Computed values

Compound  Symmetry  System  Theory  Result
tungsten molybdenum selenide (WMoSe₆)  P4mm, no. 99  -  DFT (PBE)  volume per atom 37.6 Å³/atom
intermetallic Li₃Al₂Bi₂  C2/m, no. 12  under biaxial strain of +2% in the (010) plane  DFT (PBEsol)  lattice constant a 17.00 Å; lattice parameter b 4.487 Å; lattice parameter c 4.450 Å; calculated density 4.954 g/cm^3; mean nearest-neighbour (NN) spacing 2.832 Å; minimum first-shell distance around Bi 2.799 Å
tungsten chromium oxide (WCrO₆)  P2₁/m, no. 11  (001) plane strained biaxially by +3%, remaining dimensions unchanged  rev-vdW-DF2  harmonic average of the effective mass of holes over crystal directions 2.009 m0; strain energy 12.49 meV/atom; average in-plane normal stress (+ tensile, − compressive) 5.344 GPa
B₃PAs₂  Imm2, no. 44  under biaxial strain of +2.4% in the (100) plane  GW (G0W0@PBE)  calculated bandgap energy 1.64 eV